O vacancy with added N near the amorphous SiO2/amorphous InGaZnO4 interface, in the amorphous InGaZnO4, 1.2 Å away from interface 2 | TASK (remark: one site in one model; shallow levels aren't counted; includes a wider rearrangement of the stack; a charge that is stable in HSE06 wasn't tried in r2SCAN) | stable charge with the Fermi level at the VBM of amorphous InGaZnO4: 2 e | stable charge with the Fermi level at the CBM of amorphous InGaZnO4: -1 e
bare (100) face of TiN, reaction [C2H2N3]* + Ru(EtCp)2 → EtCp* + [C2H2N3]Ru(EtCp)* (Ru(EtCp)2 = bis(ethylcyclopentadienyl)ruthenium) at a full inhibitor layer of 1,2,4-triazole (bound by triazole → C2H2N3* + ½ H2; 5.6 per nm²), less one molecule per cell,, 1.78 nm² slab cell, gas phase at 10 Pa | transition-state theory on rev-vdW-DF2//r²SCAN+rVV10 (remark: not checked against measurements; a lower path may exist; from a constrained structure, not a true saddle; with estimated vibrations) | Arrhenius activation energy of the reaction from the adsorbed state (250 °C): 5.75 eV | log10 of the rate constant of the reaction from the adsorbed state in s⁻¹ (250 °C): -41.9 | log10 of the reaction probability per collision (250 °C): -52.8
gaseous CH4, name: methane | binary-encounter-Bethe (BEB) theory on Hartree-Fock orbitals with an ωB97M-V threshold (remark: not checked against measurements) | electron energy at the peak of the ionization cross section: 73 eV
wurtzite aluminium nitride (P63mc, No. 186), carbon replacing nitrogen complexed with a missing nitrogen atom, charge -1, spin 1/2, about Cs symmetry, nucleus: Al with 3 N at 1.89 to 1.91 Å, 3.07 Å from the atom with the most spin | PBEsol on HSE06 geometries (remark: the isotropic part lacks core polarization) | isotropic ²⁷Al hyperfine coupling a: 185 MHz | axial ²⁷Al hyperfine coupling b (A∥ = a + 2b): 12.9 MHz
amorphous Ta2O5, reaction Ta-O + NH3 → Ta-NH2 + H-O of one molecule with one Ta-O bond, at one 2.04 Å bond picked for a low transition state, with the attacked Ta bonded to 6 O, and the leaving O to 2 Ta at an angle of 110° to the bond | r²SCAN on r²SCAN+rVV10 geometries (remark: barely checked against measurements; a learned potential made the glass; other bonds change too; probably about 0.2 eV too low, to judge by coupled cluster on molecules; the search is unsure in glasses with a metal; includes the molecule's move from another atom, where it may react more easily; the attacked bond doesn't fully break) | activation barrier (from the molecule's lowest state beside the bond): 0.65 eV
monoclinic hafnium dioxide (P21/c, No. 14), sulfur replacing oxygen, charge -1, spin 1/2, on the O site with 3 Hf at a mean 2.08 Å, about C1 symmetry, nucleus: S with 3 Hf at 2.37 to 2.52 Å and 2 O at 2.66 to 2.70 Å, part of the defect, 2.39 Å from the atom with the most spin | DFT-HSE06 (remark: the isotropic part lacks core polarization) | principal ³³S hyperfine value (smallest in size): -3.34 MHz | principal ³³S hyperfine value (middle in size): -3.69 MHz | principal ³³S hyperfine value (largest in size): -4.13 MHz
t-phase HfO2 (space group P42/nmc) with 3.12 cation% Y and 3.12 cation% Ta, relaxed lattice parameters and positions (zero stress), one Hf30YTaO64 SQS, no configurational averaging | DFT-PBEsol (remark: not checked against measurements) | shortest edge of the pseudocubic cell: 5.051 Å | middle edge of the pseudocubic cell: 5.056 Å | longest edge of the pseudocubic cell: 5.175 Å
aqueous cleavage of the Si-N bond of Si(OH)-NH at a corner of the cage Si4(NH)6, whose other corners bear H (a cluster model of silicon nitride) by acid hydrolysis with H3O⁺, 1 M etchant, 3 more waters treated explicitly, associative channel | LC-ωPBE-D3(BJ)/SMD//B3LYP-D4 (remark: this method missed its lab check) | Gibbs energy of the reactant complex relative to the separated reactants (25 °C): -18.7 kJ/mol | Gibbs energy of the first transition state relative to the separated reactants (Si-O forms, 25 °C): -1.5 kJ/mol | Gibbs energy of the intermediate relative to the separated reactants (adduct, 25 °C): -15.9 kJ/mol | Gibbs energy of the product complex relative to the separated reactants (25 °C): -123.2 kJ/mol
adsorbed Ni atom (Ni_ad) on free-standing monolayer 1T-HfS2 | r²SCAN+rVV10 (remark: not checked against measurements) | binding energy of the free neutral atom to the sheet (positive if bound): 4.22 eV
amorphous InGaZnO4 of low density (5.24 g/cm³), O atom (neighbours Zn at 2.00 Å (which has 5 O), In at 2.04 Å (5 O), In at 2.05 Å (5 O)), defect-free, quenched sample 2, 1 eV broadening, energy scale calibrated to ZnO's measured peak | LAK with a full core hole on r²SCAN geometries (remark: not checked against measurements; a learned potential made the glass) | peak cross-section of the O K-edge absorption (1st of 3 peaks): 0.90 Mb | peak cross-section of the O K-edge absorption (2nd of 3 peaks): 0.66 Mb | peak cross-section of the O K-edge absorption (3rd of 3 peaks): 0.52 Mb
zinc blende ZnO with Cd on 8.33% of the cation sites, stress-free, one quasi-random Zn44Cd4O48 cell | DFT-r2SCAN (remark: the same calculation in HSE06 missed its lab check) | theoretical band gap (counting any defect levels): 1.0 eV
Pb(acac)2 crystal, molecular solid, P21/c, 4 f.u. per primitive cell | rev-vdW-DF2 | mean Pb-O bond length: 2.441 Å | shortest intermolecular O-H contact: 2.46 Å | shortest intermolecular C-H contact: 2.74 Å | shortest intermolecular H-H contact: 2.19 Å | shortest intermolecular Pb-O contact: 2.85 Å